Calculated properties

model native oxide of W: a-WO₃, 4.1 OH nm⁻², reaction MoO2Cl2 → MoO2Cl* + Cl*, 1.46 nm² supercell, gas pressure 10 Pa by transition-state theory on HSE06-D3(BJ)//r²SCAN+rVV10 (remark: r2SCAN+rVV10 missed its lab check on sticking probabilities; one patch of a glass that a learned potential made; the saddle may be that of another motion; with estimated vibrations) => base-10 logarithm of the unimolecular rate constant from the adsorbed state in s⁻¹ at 250 °C 8.3
single Au atom on free-standing graphene with a six-atom hole (one ring) by r²SCAN+rVV10 (remark: not checked against measurements; the atom falls into the opening, which then holds it; leaving the opening costs more) => energy barrier for passing through the monolayer from the landing site 0.00 eV
the gas-phase reaction SiH(NMe2)3 + H2O → Si(NMe2)3(OH) + H2 by transition-state theory on r²SCAN-D4//PBE0-D3(BJ) (remark: not checked against measurements; the barrier from the reactants' complex may be much higher) => log10 of the pseudo-first-order rate constant in s⁻¹ at 100 Pa of co-reactant and 200 °C -12.7, log10 of the pseudo-first-order rate constant in s⁻¹ at 100 Pa of co-reactant and 300 °C -10.1, log10 of the pseudo-first-order rate constant in s⁻¹ at 100 Pa of co-reactant and 400 °C -8.3
gas-phase dissociation SiHMe3 → SiHMe2 + CH3 by CCSD(T)//ωB97X-D3(BJ) (remark: not checked against measurements) => bond cleavage energy at 0 K 3.87 eV